DFT results

B2 AuZn (Pm-3m); GGA-PBE (remark: doubtful); mean carrier speed at the Fermi energy: 16.09 10⁵ m/s